{"compound": "CuSnO2", "space_group": "P4mm, tetragonal", "system": "under 2 GPa pressure", "method": "PBE+D3(BJ)", "remark": "doubtful", "c-axis length [Å]": 3.834}